At the HISS level, interstitial silicon (Si_{i}) in quartz (silicon dioxide) (P3_221, no. 154) (net spin 0 μB at charge +4 and 1 μB at charge +3, in a metastable form at charge +4) (remark: one charge is never the lowest (negative U); an unsure charge correction) shows a configuration coordinate displacement ΔQ for the +4/+3 transition of 9.23 amu^½ Å and a ΔR_max between charge states +4 and +3 of 0.71 Å.
According to HISS, a vacancy of N next to a vacancy of Si in beta-Si3N4 (P63/m) (on the N site with 3 Si neighbours at a mean 1.74 Å, net spin 0 μB at charge -1 and 1 μB at charge -2, in a metastable form at charge -2) (remark: one charge is never the lowest (negative U)) has a configuration coordinate displacement ΔQ for the -1/-2 transition of 4.35 amu^½ Å and a ΔR_max between charge states -1 and -2 of 0.97 Å.
According to r²SCAN, a substitutional sulfur atom paired with the hydrogen interstitial (S_{Si}–H_{i}) in silicon-I (net spin 0 μB at charge +1 and 1 μB at charge 0) (remark: depends on the cell's size) has a configuration coordinate displacement ΔQ for the +1/0 transition of 0.49 amu^½ Å and a ΔR_max between charge states +1 and 0 of 0.03 Å.
At the r²SCAN level, Te on O's site in monoclinic HfO2 (P21/c) (on the O site with 4 Hf neighbours at a mean 2.20 Å, net spin 1 μB at charge +3 and 0 μB at charge +2, in a metastable form at charge +2) (remark: it has rearranged away from the named sites; one charge is never the lowest (negative U)) shows a configuration coordinate displacement ΔQ for the +3/+2 transition of 3.35 amu^½ Å and a ΔR_max between charge states +3 and +2 of 0.25 Å.
At the HSE level, Ni on Ga's site in wurtzite GaN (P63mc) (net spin 3 μB at charge 0 and 2 μB at charge -1) shows a configuration coordinate displacement ΔQ for the 0/-1 transition of 1.05 amu^½ Å and a ΔR_max between charge states 0 and -1 of 0.13 Å.
At the DD-r²SCAN level, the iron interstitial (Fe_{i}) in 4H-silicon carbide (P6_3mc, no. 186) (net spin 2 μB at charge +2 and 3 μB at charge +1, in a metastable form at charge +2) (remark: a lower electronic state was found) shows a configuration coordinate displacement ΔQ for the +2/+1 transition of 1.03 amu^½ Å and a ΔR_max between charge states +2 and +1 of 0.09 Å.
At the DD-r²SCAN level, a vacancy of Ga next to a vacancy of O in InGaZnO4 (P2/m) (with its cations ordered, on the O site with 2 Ga + 2 Zn neighbours at a mean 1.99 Å, net spin 2 μB at charge +1 and 1 μB at charge 0) (remark: one charge is never the lowest (negative U)) shows a configuration coordinate displacement ΔQ for the +1/0 transition of 3.57 amu^½ Å and a ΔR_max between charge states +1 and 0 of 0.29 Å.